Calculations on orthorhombic Y8RuIrSe6 (Immm) with OFR2 (remark: doubtful: it includes the strain energy of another functional's geometry) yield a formation enthalpy of -1.57 eV atom⁻¹. Calculations on silver replacing iridium (AgIr) in tetragonal Mg4IrZn (I4/m) (on 1 of 10 sublattice sites) with r²SCAN+rVV10 yield an average DOS within approximately ±0.4 eV of the Fermi level of 0.392 states/eV per atom. With DFT-HSE06, we obtain for Ta5NbRh2 (P-4m2) an average DOS within approximately ±0.4 eV of the Fermi level of 0.450 states/eV per atom. With r²SCAN+SOC, we obtain for a (010)-oriented surface of monoclinic K3LaF6 (C2/m) (10.0 Å thin film) (remark: doubtful: it includes the strain energy of another functional's geometry) a surface energy γ of 0.28 J m-2. With DFT-PBEsol, we obtain for chalcopyrite-type ZnSiP2 a G_H of 55.48 GPa, a modulus of elasticity (Hill average) of 138.8 GPa, a C11 of 144.3 GPa, a C12 of 64.53 GPa, a C13 of 68.90 GPa and a C33 of 142.6 GPa. With DFT-r2SCAN, we obtain for monoclinic Sr3Ca3HfO8 (C2/m) an average volume per atom of 16.0 Å^3/atom. Calculations on sodium replacing calcium (NaCa) in tetragonal CaRuNiSi2 (I-4m2) (on 1 of 5 sublattice sites) with DFT-HSE06 yield a substitution energy E_sub of 1.78 eV. With DFT-r2SCAN, we obtain for selenium replacing tellurium (SeTe) (next to 2 Cd and 2 Zn) in orthorhombic CdZn3STe3 (Pmm2) (on 1 of 12 sublattice sites) a calculated widest DOS gap near the Fermi level E_F of 1.122 eV and a calculated E_gap (HOMO-LUMO) of 1.122 eV. Calculations on monoclinic CuGe2P3 (Cc) with DFT-r2SCAN yield an average volume per atom of 19.1 Å^3/atom. Calculations on the (110) surface of SrV3O8 (C2/m) (4.7 Å film) with DFT-r2SCAN yield a surface energy γ of 0.46 J m-2. Calculations on a neutral N interstitial in ZrTi3V2Si6 (Pm) (24-atom cell, from the pure elements) with r²SCAN+SOC (remark: doubtful: it includes the strain energy of another functional's geometry) yield an E_f of -0.94 eV. With DFT-PBEsol, we obtain for hexagonal Ti4AlC2S (P-6m2) an average volume per atom of 12.9 Å^3/atom. Calculations on the (010) surface of Fe2NiB (Pnma) (9.8 Å film) with DFT-r2SCAN yield a calculated energy band gap of 0.00 eV. Calculations on monoclinic Y6Ga2SeS11 (Cm) with DFT-HSE06 yield a formation enthalpy of -1.94 eV atom⁻¹. Calculations on trigonal Sn2TeS6 (P-31m) with rVV10 yield a lowest optical phonon frequency at Γ (imaginary shown as negative) of 61.12 cm-1. With DFT-PBEsol, we obtain for tetragonal LiIn5S4Se4 (P-42m) a formation enthalpy of -0.62 eV atom⁻¹.